Within r²SCAN on r²SCAN+rVV10 geometries, the reaction Si-O + CH3OH → Si-OCH3 + H-O of one molecule with one Si-O bond in organosilicate glass (SiCOH) with CH2 as a quarter of its bridges (modelled as Si32C16O48H32) (at one 1.64 Å bond picked for a low product, with the attacked Si bonded to 3 O and 1 C, and the leaving O to 2 Si at an angle of 135° to the bond) (remark: the same calculation in r2SCAN+rVV10 missed its lab check on reaction energies; the glass is a bond-switching model) is found to have a reaction energy (from the free gas and the empty glass, negative if favourable) of 0.05 eV.

Within r²SCAN+rVV10, HNMe2 adsorbed on chlorinated α-Al2O3(0001), with 5.1 terminal Cl and 5.1 bridging OH per nm² (molecular adsorption, coverage 0.73 nm⁻²) (remark: distant slab atoms move, so it may depend on the cell's size; at best metastable, as a reacted form is lower in r2SCAN+rVV10) is found to have a net Bader charge on the adsorbate of 0.01 e and a vacuum level shift on adsorption of -0.84 eV.

Within ωB97M-V//ωB97X-D3(BJ), the gas-phase dissociation Ga(NH2)(NHtBu)2⁺ → Ga(NHtBu)2⁺ + NH2 (remark: not checked against measurements) is found to have a dissociation energy at 0 K of 1.97 eV.

The ligand transfer F* + TiCl4 → Cl* + TiFCl3, which hands Cl to a top Zr atom (originally bonded to 6 F; already with 2 Cl in place of as many F) on (100) face of β-ZrF₄ (surface area of 1.54 nm² per cell) was studied in HSE06-D3(BJ)//r²SCAN+rVV10 (remark: not checked against measurements), where its adsorption energy before reaction (negative if bound) equals -0.77 eV.

Within r²SCAN with HSE06 band edges, Cd on the Ba site (Cd_Ba) in rhombohedral barium titanate (remark: the carriers may be the host's own; a charge may not be stable; the host's gap is unsure; the carriers probably lie mostly on the host's atoms) is found to have a transition level above valence band (+2/0) of 0.74 eV and a transition level below conduction band (+2/0) of 3.22 eV.

The reaction O-H* + SiH2Cl2 → O-SiH2Cl* + HCl (first ligand exchange) on hydroxylated (001) surface of anatase TiO₂, bearing 4.7 terminal OH groups per square nanometre (A = 1.28 nm² per surface cell) was studied in HSE06-D3(BJ)//r²SCAN+rVV10 (remark: not checked against measurements), where its reaction energy (from the separated reactants to the separated products, at the best site found) equals -0.39 eV.

Within r²SCAN molecular dynamics, one impact of a neutral 25 eV Ar atom on SiO₂(101) (α-cristobalite), 4.9 nm⁻² single silanols + 4.9 nm⁻² added HCl (along the normal, straight-in line passing 1.69 Å from H (z = +0.7 Å) and 1.79 Å from O (z = 0), z from the top, slab at 0 K) (remark: one trajectory, not a mean) is found to have a kinetic energy of the atoms that stay (at the run's end, after 549 fs) of 2.62 eV, a gain in potential energy (at the run's end, after 549 fs) of 2.98 eV and an energy carried off by the damping that stands for the surrounding solid (at the run's end, after 549 fs) of 16.86 eV.

the gas-phase reaction MoCp2 + Si(OH)(NH2)3 → MoH(OSi(NH2)3)Cp2 (second reactant: a molecular model of a silanol on nitride; surface modeled: silicon nitride) was studied in PBE0-D3(BJ)//ωB97X-D3(BJ) (remark: not checked against measurements), where its activation enthalpy at 298 K (from separated reactants, triplet path) equals 109.2 kJ/mol.

An O atom (bonded to 3 Ga at 1.86 to 1.89 Å) in amorphous ternary oxide containing gallium and zinc in a mole ratio of 2 to 1 (sample 7, generated by quenching, no defect introduced) was studied in r²SCAN with semicore states (remark: such values missed their lab check; a learned potential made the glass), where its quadrupole coupling C_Q of ¹⁷O equals 5.90 MHz.

Within harmonic transition-state theory on r²SCAN+rVV10//rev-vdW-DF2, the CoH(PF₃)₄* + H* → Co(PF₃)₄* + H₂* step on Si-terminated CoSi₂(111) bearing a H precoverage of 8.1 atoms per nm² (in-plane cell area 1.49 nm²) (remark: the same calculation in rev-vdW-DF2 missed its lab check on clean surfaces' barriers; the layer has a lower arrangement that the search missed; may be too fast, as any rise to the separated fragments isn't counted; further bonds break past the saddle) is found to have a log10 of the forward rate constant in s⁻¹ (200 °C, per site at unit coverages) of -1.8, a log10 of the forward rate constant in s⁻¹ (300 °C, per site at unit coverages) of 0.9 and a log10 of the forward rate constant in s⁻¹ (400 °C, per site at unit coverages) of 2.9.

Within RPBE, an isolated Mo adatom on Co(0001) with 25% Ag in the top layer (remark: not checked against measurements; functionals disagree on its spin; the added element's arrangement is assumed) is found to have a barrier for exchange with a surface atom of 1.237 eV.

Within PBEsol at r²SCAN's lattice, a Sc–Si defect pair (Sc_Si–Si_C) in 4H-silicon carbide (P6₃mc, No. 186) (4H polytype, charge +3, Cs symmetry, local vibrational mode: the highest of 3, mostly of atoms other than the defect's Si, in a phonon gap) (remark: its lab check passed, but had no case like this) is found to have a harmonic wavenumber of 687 cm-1.